According to SevenNet-0 (machine-learned potential), Fe2CuNi (space group R-3m) has a G_VRH of 62.78 GPa, an E_Hill of 166.2 GPa, a C11 of 297.9 GPa, a C12 of 110.7 GPa, a C13 of 43.47 GPa and a C33 of 424.6 GPa.
At the PET-MAD-S 1.6 (machine-learned potential) level, W2MoGeSi5 (space group I4mm, tetragonal) shows a formation energy of -0.3 eV/atom.
At the GGA-PBE level, Hf2TiN3 (space group Immm) shows a maximum first-shell bond length around hafnium of 2.255 Å.
At the LDA level, GeSnO4 (space group Cmmm) shows a calculated band gap Eg of 1.3 eV.
According to r²SCAN, Al4SbAs3 (space group P-43m, cubic) ((001) plane strained biaxially by +1.5%, remaining dimensions unchanged) has an E_strain of 5.244 meV per atom and an average in-plane stress (tensile positive) of 2.222 GPa.
At the rigid-ion Morse (force field) level, α-lithium metaaluminate (-0.5% biaxial strain parallel to (0001)) shows a lowest ω_opt(Γ) (< 0 if imaginary) of 302.4 cm⁻¹.
At the PET-OMAD-S (machine-learned potential) level, intermetallic PtZnAl4 (space group I422, tetragonal) (uniaxial strain ε = -0.8% along [001]) shows an E_strain of 0.386 meV per atom and a uniaxial tensile stress (negative in compression) of -1.040 GPa.
According to GGA-PBE, Al8P3As5 (space group Cm, monoclinic) (54% unlike-species pairs, Cm ordering) has a density of 3.154 g/cm³, a mean nearest-neighbour distance of 2.424 Å, a lattice parameter a of 26.17 Å, a b of 3.994 Å, a unit cell dimension c of 6.912 Å and a lattice angle β of the conventional cell of 95.04 deg.
According to MACE-MPA-0 (machine-learned potential), Al3B4N6P (space group Imm2, orthorhombic) (+2% biaxial strain parallel to (100)) has a volume of 9 Å³ per atom.
According to GGA-PBEsol, a sheet of HfVSe2Te2 has a density of electronic states g(E) within roughly 0.2 eV on either side of the Fermi level of 0.507 states/eV per atom, a near-EF spin polarization of 62.62 % and a maximum local spin moment of 1.328 Bohr magnetons.
At the GGA-PBEsol level, InGaAsSb (space group R3m) (+1.5% uniaxial strain along [11-20]) shows a lattice parameter a of 4.313 Å, a unit cell dimension c of 21.06 Å, a density of 5.541 g/cm³, a mean nearest-neighbour distance of 2.548 Å, a shortest Sb–X distance (X in the first shell) of 2.644 Å and a maximum first-shell bond length around antimony of 2.823 Å.
At the LDA level, BaPbTiSnO6 (space group F-43m, cubic) (uniaxial strain ε = +2.4% along [001]) shows an E_strain of 5.235 meV per atom and a uniaxial tensile stress (negative in compression) of 5.560 GPa.
At the GGA-PBE level, Ag3PO4 (silver(I) phosphate) (space group C2/c, monoclinic) ((010) plane strained biaxially by +2%, remaining dimensions unchanged) shows a calculated direct band gap of 0.816 eV.
At the PBE+D3(BJ) level, the gallium niobium selenide GaNbSe4 (space group P2/m, monoclinic) (+0.8% biaxial strain parallel to (100)) shows a maximum first-shell bond length around gallium of 2.766 Å and a lattice strain perpendicular to the (100) planes of -0.907 %.
According to MACE-MPA-0 (machine-learned potential), CSi2 (space group P3m1, trigonal) has a volume of 13 Å³ per atom.
At the GGA-PBEsol level, TaP2VO10 (space group Amm2) shows a formation energy of -2.2 eV/atom.